wurtzite AlN (P63mc, #186), pair made of a N interstitial and a N interstitial, Cs-symmetric defect, net charge -2 | PBEsol at r2SCAN's lattice | smallest bond length r(N–N) in the defect center 1.511 Å | N–N interatomic distance ranked 2nd shortest at the defect 1.531 Å
h-BN (P63/mmc, #194), pair made of a substitutional Mg impurity at the B site and a N antisite on the B site, C1-symmetric configuration, charge +1, at the experimental lattice | DFT-HSE06 | smallest bond length r(N–N) in the defect center 1.263 Å
rutile SnO2 (P42/mnm, #136), pair made of a substitutional N impurity at the O site and a substitutional N impurity at the O site, q = +2, point group C1 | HSE06 at r2SCAN's lattice | N-N bond distance at the defect site 1.276 Å